| compound | case | method | remark | adsorption energy for molecular (undissociated) adsorption, negative if favourable [eV] |
|---|---|---|---|---|
| pristine W(110) | tetrakis(dimethylamido)titanium adsorbed, surface cell area 1.13 nm² | RPBE//r2SCAN+rVV10 | not checked against measurements | -0.10 |
| amorphous HfO2 with 6.7 OH per nm² | HfCl4 adsorbed on a full inhibitor layer of 3-hexyne (bound by hexyne + H* → C6H11*; 2.5 per nm²), less one molecule per cell,, 1.19 nm² cell | ωB97M-V//r2SCAN+rVV10 | not checked against measurements; one patch of a glass that a learned potential made | -2.07 |
| amorphous SiO2 with 4.1 OH per nm² | MoCl5 adsorbed on a full inhibitor layer of (tert-butyl)(dimethylamino)dimethylsilane (bound by SiMe2(tBu)(NMe2) + H* → SiC6H15* + C2H7N; 2.1 per nm²), less one molecule per cell,, 1.45 nm² cell | HSE06-D3(BJ)//r2SCAN+rVV10 | not checked against measurements; one patch of a glass that a learned potential made; the slab has a lower form | -0.87 |
| a-Si<sub>3</sub>N<sub>4</sub> with 4.3 NH<sub>2</sub>/nm² and 4.3 NH/nm² | RuO4 adsorbed on a full inhibitor layer of acetic acid (bound by AcOH + NH2* → C2H3O2* + NH3; 4.3 per nm²), less one molecule per cell,, surface cell area 1.16 nm² | HSE06-D3(BJ)//r2SCAN+rVV10 | not checked against measurements; one patch of a glass that a learned potential made; the slab has a lower form | -0.63 |
| pristine Ru(0001) | tetrakis(dimethylamido)hafnium adsorbed on a full inhibitor layer of 1,3-dimethylimidazol-2-ylidene (bound by IMe → C5H7N2* + ½ H2; 3.8 per nm²), less one molecule per cell,, surface cell area 1.57 nm² | optB88-vdW//r2SCAN+rVV10 | not checked against measurements | -1.22 |
| bare TiN(100) surface | bis(cyclopentadienyl)ruthenium adsorbed on a full inhibitor layer of acetylacetone (enol) (bound by Hacac → C5H7O2* + ½ H2; 3.4 per nm²), surface cell area 1.78 nm² | r2SCAN+rVV10 | not checked against measurements | -0.58 |
| bare Cu(111) | bis(ethylcyclopentadienyl)ruthenium adsorbed on a full inhibitor layer of HCOOH (bound by HCOOH → CHO2* + ½ H2; 6.7 per nm²), 1.48 nm² cell | optB88-vdW//r2SCAN+rVV10 | not checked against measurements | -1.15 |
| a-Al<sub>2</sub>O<sub>3</sub> slab with 7.2 surface OH per nm² | MoOF4 adsorbed on a full inhibitor layer of aniline (bound by aniline + OH* → C6H6N* + H2O; 4.5 per nm²), less one molecule per cell,, surface cell area 1.11 nm² | HSE06-D3(BJ)//r2SCAN+rVV10 | not checked against measurements; its electronic state is in doubt; one patch of a glass that a learned potential made; the adsorbed precursor has a lower state, perhaps behind a barrier; the slab has a lower form | -1.05 |